Formula	Case	Functional	Remark	Vertical charge transition level (charge +1 to 0) above the valence-band maximum of 4H-SiC [eV]	E_relax after vertical transition (+1 → 0) [eV]	Mass-weighted displacement ΔQ between charge states +1 and 0 [amu^½ Å]
near-interface oxygen interstitial in SiO2/4H-SiC(11-20)	host a-SiO2, depth from interface 1: 0.8 Å, bonded neighbors: 2 Si at q = +1, 2 Si at q = -2	HSE	one site in one model; the defect moves or rebonds away from this site; a charge may be bound only by the small cell; this method missed its lab check; includes rebonding	2.07	1.92	6.8